First-principles data

[HSE] N on O's site in amorphous InGaZnO4, Fermi level at the conduction band minimum, against ½N2 and ½O2 (remark: a learned potential made the glass; not checked against measurements, and a related check on crystals missed): σ(E_f) over sites, q = +1 = 0.42 eV, σ(E_f) over sites, q = -1 = 0.21 eV